Calculated properties

compound; case; theory; remark; result
O_ad on the (0001) face of Ru; least tightly bound of 3 adsorbed O per cell (5.2 per nm²), on its energetically most favorable site, with the others kept on the surface; rev-vdW-DF2; -; "O vib. freq. (fixed host, min. of 3 modes) 353 cm⁻¹; intermediate frequency among the three frozen-host vibrational modes of the oxygen atom 355 cm⁻¹; O vib. freq. (fixed host, max. of 3 modes) 493 cm⁻¹"
Ir(111) with subsurface interstitial O; least strongly bound atom of the O adlayer (10.3 nm⁻², 6 per cell), lowest-energy site at a depth of up to 2.15 Å, other adatoms remaining on the surface; rev-vdW-DF2; -; "O vib. freq. (fixed host, min. of 3 modes) 509 cm⁻¹; intermediate frequency among the three frozen-host vibrational modes of the oxygen atom 572 cm⁻¹; O vib. freq. (fixed host, max. of 3 modes) 647 cm⁻¹"
the transition state for diffusion of O into the Rh(111) surface; the most weakly bound atom of an adsorbed layer of 10.6 O atoms/nm² (6 per cell), with the others left on the surface, between its most stable site on the surface and that up to 2.15 Å deep; rev-vdW-DF2; the saddle leads to a state with a displaced host atom; "wavenumber ν̃ of the lower of two localised O modes across the path in a static lattice 378 cm⁻¹; ν_⊥(O) (higher of two modes perpendicular to the path, fixed host) 523 cm⁻¹"
atomic oxygen occupying a subsurface interstice of aluminum/iridium-terminated IrAl(110); oxygen overlayer of 9.8 atoms/nm² (5 per cell), most loosely bound atom at its most stable interstitial site 2.15–4.3 Å deep, others left adsorbed; rev-vdW-DF2; "a whole plane shifted sideways, so it may depend on the slab's size; metastable, as a structure with a displaced host atom lies lower"; "O vib. freq. (fixed host, min. of 3 modes) 382 cm⁻¹; intermediate frequency among the three frozen-host vibrational modes of the oxygen atom 471 cm⁻¹; O vib. freq. (fixed host, max. of 3 modes) 649 cm⁻¹"
an extra O atom in amorphous TaC; in one cell, at the most stable site, with nearby atoms Ta 2.02, Ta 2.09, Ta 2.10, Ta 2.10 Å away; r2SCAN; "a most stable site has a host atom moved to another place, and a lower one may have been missed; a learned potential made the glass"; "ω_min of the three O vibrational modes in the frozen-host approximation 496 cm⁻¹; partial-Hessian vibrational frequency (only the O atom displaced, middle of three modes) 531 cm⁻¹; ω_max of the three O vibrational modes in the frozen-host approximation 644 cm⁻¹"
transition state for diffusion of O into the Al-terminated γ-TiAl(110) surface; indices of the four-atom cell, 1.5 O atoms/nm², between its most stable site on the surface and that up to 2.15 Å deep; rev-vdW-DF2; -; "wavenumber ν̃ of the lower of two localised O modes across the path in a static lattice 376 cm⁻¹; ν_⊥(O) (higher of two modes perpendicular to the path, fixed host) 629 cm⁻¹"
atomic oxygen occupying a subsurface interstice of cobalt/silicon-terminated CoSi(100); 1.3 × 10¹⁴ O atoms/cm², most stable position down to a depth of 2.15 Å; rev-vdW-DF2; -; "O vib. freq. (fixed host, min. of 3 modes) 483 cm⁻¹; intermediate frequency among the three frozen-host vibrational modes of the oxygen atom 531 cm⁻¹; O vib. freq. (fixed host, max. of 3 modes) 555 cm⁻¹"
atomic O on the Si-terminated C54-TiSi2(111) surface; axes a < b < c, the most weakly bound atom of an adsorbed layer of 4.4 O atoms/nm² (3 per cell), with the others left on the surface, most stable site; rev-vdW-DF2; the clean surface is partly reconstructed; "O vib. freq. (fixed host, min. of 3 modes) 207 cm⁻¹; intermediate frequency among the three frozen-host vibrational modes of the oxygen atom 350 cm⁻¹; O vib. freq. (fixed host, max. of 3 modes) 633 cm⁻¹"
subsurface interstitial O under the Ni-terminated δ-Ni2Si(100) surface; axes b < a < c, the most weakly bound atom of an adsorbed layer of 9.6 O atoms/nm² (5 per cell), with the others left on the surface, most stable site up to 2.15 Å deep; rev-vdW-DF2; "a host atom moved far off its site; metastable, as a structure with a displaced host atom lies lower"; "O vib. freq. (fixed host, min. of 3 modes) 261 cm⁻¹; intermediate frequency among the three frozen-host vibrational modes of the oxygen atom 472 cm⁻¹; O vib. freq. (fixed host, max. of 3 modes) 651 cm⁻¹"
interstitial O in the subsurface of Si-terminated TaSi₂(101̄2); least strongly bound atom of the O adlayer (4.9 nm⁻², 5 per cell), lowest-energy site at a depth of up to 2.15 Å, other adatoms remaining on the surface; rev-vdW-DF2; -; "O vib. freq. (fixed host, min. of 3 modes) 311 cm⁻¹; intermediate frequency among the three frozen-host vibrational modes of the oxygen atom 445 cm⁻¹; O vib. freq. (fixed host, max. of 3 modes) 839 cm⁻¹"
added oxygen atom in amorphous Ti₃₅Al₁₅N₅₀; in one cell, at the most stable site, with nearby atoms Al 1.78, Ti 1.95, Ti 2.37, Ti 2.45 Å away; r2SCAN; "a most stable site has a host atom moved to another place, and a lower one may have been missed; a learned potential made the glass"; "ω_min of the three O vibrational modes in the frozen-host approximation 279 cm⁻¹; partial-Hessian vibrational frequency (only the O atom displaced, middle of three modes) 483 cm⁻¹; ω_max of the three O vibrational modes in the frozen-host approximation 561 cm⁻¹"
saddle point for O migration into the Al-terminated (110) surface of Al₃Ta; θ_O = 1.4 atoms/nm², between the lowest surface minimum and the lowest subsurface minimum at depth ≤ 2.15 Å; rev-vdW-DF2; -; "wavenumber ν̃ of the lower of two localised O modes across the path in a static lattice 377 cm⁻¹; ν_⊥(O) (higher of two modes perpendicular to the path, fixed host) 463 cm⁻¹"
added oxygen atom in amorphous Ti₃₇Al₂₇C₃₆; most stable site in one supercell, with Ti atoms at 1.96, 1.98, 2.01 and 2.04 Å; r2SCAN; "a most stable site has a host atom moved to another place, and a lower one may have been missed; a learned potential made the glass"; "ω_min of the three O vibrational modes in the frozen-host approximation 350 cm⁻¹; partial-Hessian vibrational frequency (only the O atom displaced, middle of three modes) 448 cm⁻¹; ω_max of the three O vibrational modes in the frozen-host approximation 593 cm⁻¹"
subsurface interstitial O under the ferromagnetic Co(0001) surface; 2.1 × 10¹⁴ O atoms/cm², most stable position down to a depth of 2.15 Å; rev-vdW-DF2; -; "O vib. freq. (fixed host, min. of 3 modes) 351 cm⁻¹; intermediate frequency among the three frozen-host vibrational modes of the oxygen atom 492 cm⁻¹; O vib. freq. (fixed host, max. of 3 modes) 495 cm⁻¹"
saddle point for O migration into the Si-terminated (110) surface of Mo₃Si; θ_O = 1.5 atoms/nm², between the lowest surface minimum and the lowest subsurface minimum at depth ≤ 2.15 Å; rev-vdW-DF2; -; "wavenumber ν̃ of the lower of two localised O modes across the path in a static lattice 384 cm⁻¹; ν_⊥(O) (higher of two modes perpendicular to the path, fixed host) 684 cm⁻¹"
added oxygen atom in amorphous Mo₂C; in one cell, at the highest saddle of the easiest endless path, with nearby atoms Mo 2.01, Mo 2.09, Mo 2.11, Mo 2.25, C 2.29, Mo 2.48 Å away; r2SCAN; "a learned potential made the glass; no mode is imaginary here, as the unstable one also moves the host"; "ω_min of the three O vibrational modes in the frozen-host approximation 27 cm⁻¹; partial-Hessian vibrational frequency (only the O atom displaced, middle of three modes) 502 cm⁻¹; ω_max of the three O vibrational modes in the frozen-host approximation 616 cm⁻¹"
O adatom on the Si-terminated CoSi₂(111) surface; least tightly bound of 2 adsorbed O per cell (4.0 per nm²), on its energetically most favorable site, with the others kept on the surface; rev-vdW-DF2; -; "O vib. freq. (fixed host, min. of 3 modes) 274 cm⁻¹; intermediate frequency among the three frozen-host vibrational modes of the oxygen atom 451 cm⁻¹; O vib. freq. (fixed host, max. of 3 modes) 484 cm⁻¹"
added oxygen atom in amorphous Ti₃₅Si₂₂N₄₃; in one cell, at the highest saddle of the easiest endless path, with nearby atoms Si 1.83, Ti 1.94, Ti 2.04, Ti 2.13 Å away; r2SCAN; "a learned potential made the glass; no mode is imaginary here, as the unstable one also moves the host"; "ω_min of the three O vibrational modes in the frozen-host approximation 421 cm⁻¹; partial-Hessian vibrational frequency (only the O atom displaced, middle of three modes) 479 cm⁻¹; ω_max of the three O vibrational modes in the frozen-host approximation 562 cm⁻¹"
O_ad on the (111) face of Al; O at 2.0 at./nm², strongest binding site; rev-vdW-DF2; -; "O vib. freq. (fixed host, min. of 3 modes) 375 cm⁻¹; intermediate frequency among the three frozen-host vibrational modes of the oxygen atom 425 cm⁻¹; O vib. freq. (fixed host, max. of 3 modes) 435 cm⁻¹"
atomic O on the Si-terminated tetragonal WSi2(112) surface; least tightly bound of 4 adsorbed O per cell (4.8 per nm²), on its energetically most favorable site, with the others kept on the surface; rev-vdW-DF2; -; "O vib. freq. (fixed host, min. of 3 modes) 207 cm⁻¹; intermediate frequency among the three frozen-host vibrational modes of the oxygen atom 534 cm⁻¹; O vib. freq. (fixed host, max. of 3 modes) 584 cm⁻¹"
interstitial O in the subsurface of Si-terminated IrSi(011); axes b < a < c, the most weakly bound atom of an adsorbed layer of 5.1 O atoms/nm² (4 per cell), with the others left on the surface, most stable site up to 2.15 Å deep; rev-vdW-DF2; "the layer reconstructs the surface, and other reconstructions may be lower; a whole plane shifted sideways, so it may depend on the slab's size; metastable, as a structure with another adatom moved lies lower"; "O vib. freq. (fixed host, min. of 3 modes) 242 cm⁻¹; intermediate frequency among the three frozen-host vibrational modes of the oxygen atom 392 cm⁻¹; O vib. freq. (fixed host, max. of 3 modes) 635 cm⁻¹"
atomic oxygen occupying a subsurface interstice of nickel/silicon-terminated NiSi(111); axes b < a < c, 1.3 O atoms/nm², most stable site up to 2.15 Å deep; rev-vdW-DF2; "a host atom moved far off its site; metastable, as a structure with a displaced host atom lies over 1 eV lower"; "O vib. freq. (fixed host, min. of 3 modes) 395 cm⁻¹; intermediate frequency among the three frozen-host vibrational modes of the oxygen atom 438 cm⁻¹; O vib. freq. (fixed host, max. of 3 modes) 546 cm⁻¹"
interstitial O in the subsurface of Al-terminated RuAl(100); 1.4 × 10¹⁴ O atoms/cm², most stable position down to a depth of 2.15 Å; rev-vdW-DF2; -; "O vib. freq. (fixed host, min. of 3 modes) 411 cm⁻¹; intermediate frequency among the three frozen-host vibrational modes of the oxygen atom 414 cm⁻¹; O vib. freq. (fixed host, max. of 3 modes) 525 cm⁻¹"
atomic oxygen occupying a subsurface interstice of aluminum/cobalt-terminated CoAl(110); 1.5 × 10¹⁴ O atoms/cm², most stable position down to a depth of 2.15 Å; rev-vdW-DF2; -; "O vib. freq. (fixed host, min. of 3 modes) 284 cm⁻¹; intermediate frequency among the three frozen-host vibrational modes of the oxygen atom 394 cm⁻¹; O vib. freq. (fixed host, max. of 3 modes) 566 cm⁻¹"
added oxygen atom in amorphous W₄N; in one cell, at the highest saddle of the easiest endless path, with nearby atoms W 2.00, W 2.00, W 2.10, W 2.11 Å away; r2SCAN; "a learned potential made the glass; no mode is imaginary here, as the unstable one also moves the host"; "ω_min of the three O vibrational modes in the frozen-host approximation 341 cm⁻¹; partial-Hessian vibrational frequency (only the O atom displaced, middle of three modes) 422 cm⁻¹; ω_max of the three O vibrational modes in the frozen-host approximation 669 cm⁻¹"
added oxygen atom in amorphous W₂N; top of the lowest-barrier long-range migration path in one cell, tungsten neighbors at 1.96, 2.03 and 2.05 Å; r2SCAN; "a learned potential made the glass; no mode is imaginary here, as the unstable one also moves the host"; "ω_min of the three O vibrational modes in the frozen-host approximation 345 cm⁻¹; partial-Hessian vibrational frequency (only the O atom displaced, middle of three modes) 421 cm⁻¹; ω_max of the three O vibrational modes in the frozen-host approximation 682 cm⁻¹"
added oxygen atom in amorphous TiSi; in one cell, at the highest saddle of the easiest endless path, with nearby atoms Si 1.69, Ti 2.00, Ti 2.06 Å away; r2SCAN; "a learned potential made the glass; no mode is imaginary here, as the unstable one also moves the host"; "ω_min of the three O vibrational modes in the frozen-host approximation 113 cm⁻¹; partial-Hessian vibrational frequency (only the O atom displaced, middle of three modes) 344 cm⁻¹; ω_max of the three O vibrational modes in the frozen-host approximation 624 cm⁻¹"
O adatom on the Si-terminated NiSi₂(111) surface; least tightly bound of 3 adsorbed O per cell (5.9 per nm²), on its energetically most favorable site, with the others kept on the surface; rev-vdW-DF2; "the layer reconstructs the surface, and other reconstructions may be lower; metastable, as a structure with a displaced host atom lies lower"; "O vib. freq. (fixed host, min. of 3 modes) 242 cm⁻¹; intermediate frequency among the three frozen-host vibrational modes of the oxygen atom 518 cm⁻¹; O vib. freq. (fixed host, max. of 3 modes) 601 cm⁻¹"